Simulation summary

Within HSE06, ThB4O8 (C2/m, no. 12) is found to have a net magnetic moment of 0.00 μB/atom.